Calculated properties

| Formula | Space group | Case | Method | Result | observed |
|---|---|---|---|---|---|
| ordered MgS0.2Se0.8 | #71 | at p = 8 GPa | r²SCAN | cell volume per atom 18.0 Å^3/atom | - |
| Ba4FeCoO6 | #12 | - | HSE06 | Voigt–Reuss–Hill shear modulus 41.16 GPa; isotropic Young's modulus in the Voigt–Reuss–Hill (VRH) scheme 107.2 GPa; highest zone-center phonon frequency of the computed cell 518.5 1/cm; maximum local spin moment 3.489 Bohr magnetons; mixing energy relative to Ba2FeO3 and Ba2CoO3 in the Immm structure -12.87 meV/atom; ν (Hill average) 0.302 | - |
| tetragonal rutile vanadium dioxide | - | +2% axial strain in the [110] direction | LAK | calculated band-gap energy 0.00 eV | unstrained VO2 (phase not stated): band gap 0.6 eV (approximate value) |
| MgCdHgTe3 | #44 | - | WC | calculated band-gap energy 0.62 eV | - |